First-principles data

When an O atom (bonded to 1 In, 2 Ga and 1 Zn at 1.96 to 2.29 Å) in amorphous InGaZnO4 (non-defective cell, melt-quench realization 4) is calculated with r2SCAN meta-GGA (remark: such values missed their lab check; a learned potential made the glass; the sign means little, as η is near 1), the ¹⁷O QCC (C_Q) is -2.04 MHz and the quadrupolar asymmetry is 0.95. We ran PBEsol ΔSCF on r²SCAN+rVV10 geometries on a Cl atom (bonded to Zr; one of 4 alike) of intact adsorbed ZrCl4 on α-cristobalite SiO2(101) surface with 4.9 F atoms per nm² (areal coverage of 0.61 per square nanometer) (remark: not checked against measurements) and found that its ΔEB(Cl 2p3/2) relative to Zr-bonded Cl in ZrCl4 gas is -0.80 eV.